formula & space group & theory & spin-orbit-induced spin splitting in the valence band [meV] & valence-band linear Rashba/Dresselhaus spin-splitting coefficient [eV Å] & conduction-band spin splitting [meV] & spin-splitting strength α in the conduction band [eV Å] \\
\hline
Na2PbO6H6 & R-3, no. 148 & r2SCAN with spin–orbit coupling & 0.00 & 0.00 & 0.00 & 0.00 \\